Calculated properties

| compound | space group | functional | result |
|---|---|---|---|
| La3FeGa3Ge2 | P-62m | r2SCAN | N_4p(EF) of Ge in states/(eV·Ge atom) 0.093 |
| Co-Zn compound Co3Zn5 | Fmmm | r2SCAN | N_3d(EF) of Co in states/(eV·Co atom) 0.80; N_3d(EF) of Zn in states/(eV·Zn atom) 0.008 |
| Sc3PtGa2AlGe2 | Amm2 | r2SCAN | N_3d(EF) of Sc in states/(eV·Sc atom) 0.74; N_5d(EF) of Pt in states/(eV·Pt atom) 0.32; N_4s(EF) of Ga in states/(eV·Ga atom) 0.070; N_4p(EF) of Ga in states/(eV·Ga atom) 0.24; N_3p(EF) of Al in states/(eV·Al atom) 0.21; N_4s(EF) of Ge in states/(eV·Ge atom) 0.033 |
| TaFeNi2 | P4/mmm | r2SCAN | N_5d(EF) of Ta in states/(eV·Ta atom) 0.23; N_3d(EF) of Fe in states/(eV·Fe atom) 0.88; N_3d(EF) of Ni in states/(eV·Ni atom) 0.28 |
| manganese iron phosphide MnFeP2 | P21/m | r2SCAN | N_3d(EF) of Mn in states/(eV·Mn atom) 0.47; N_3d(EF) of Fe in states/(eV·Fe atom) 0.53; N_3p(EF) of P in states/(eV·P atom) 0.067 |
| Y3Cu9Zn2 | Immm | r2SCAN | N_4d(EF) of Y in states/(eV·Y atom) 1.04; N_3d(EF) of Cu in states/(eV·Cu atom) 0.089; N_3d(EF) of Zn in states/(eV·Zn atom) 0.010 |
| ScRh3Sb2 | C2/m | r2SCAN | N_3d(EF) of Sc in states/(eV·Sc atom) 0.46; N_4d(EF) of Rh in states/(eV·Rh atom) 0.54; N_5s(EF) of Sb in states/(eV·Sb atom) 0.031; N_5p(EF) of Sb in states/(eV·Sb atom) 0.23 |
| PdPb2 | I4/mcm | r2SCAN | N_4d(EF) of Pd in states/(eV·Pd atom) 0.30; N_6s(EF) of Pb in states/(eV·Pb atom) 0.099; N_6p(EF) of Pb in states/(eV·Pb atom) 0.45 |